CH<sub>3</sub>CH<sub>2</sub>O adsorbed on the Ir(111) surface with 3.1 preadsorbed acetylacetonate ligands per nm², 1.61 nm² cell, acac: acetylacetonate by rev-vdW-DF2 (remark: the layer has a lower arrangement that the search missed; the search may have missed a lower arrangement of the layer) → net charge of the adsorbed species by Bader analysis -0.42 e, work-function difference between the surface with and without the adsorbate -0.01 eV, ω<sub>max</sub> of the adsorbate (harmonic) 3023 1/cm
HCOOH* on (CH<sub>3</sub>)<sub>3</sub>CN-precovered Mo(321), 3.0 (CH<sub>3</sub>)<sub>3</sub>CN nm⁻², 1.67 nm² cell by rev-vdW-DF2 (remark: the layer rearranges into a lower form than its reference; the search may have missed a lower arrangement of the layer) → net charge of the adsorbed species by Bader analysis -1.07 e, work-function difference between the surface with and without the adsorbate -0.08 eV, ω<sub>max</sub> of the adsorbate (harmonic) 3440 1/cm
Me-amd adsorbed on Ru(10-15) precovered with 17.7 Si per nm², 1.35 nm² cell, Me-amd: N,N'-dimethylacetamidinate by rev-vdW-DF2 (remark: the surface itself rearranges; the layer rearranges into a lower form than its reference; the layer is metastable) → net charge of the adsorbed species by Bader analysis -0.84 e, work-function difference between the surface with and without the adsorbate -1.11 eV, ω<sub>max</sub> of the adsorbate (harmonic) 3073 1/cm